formula, symmetry, functional, volume [Å^3/atom]
MgZnS2, P-4m2, r2SCANh, 21.1
KLiHgTe2, I-4m2, r2SCAN+rVV10, 30.4
Cu3NbSe2S2, Cmm2, DFT (r2SCAN), 21.6
Cu2Co(AsO4)2, P-1, r2SCAN+U, 11.9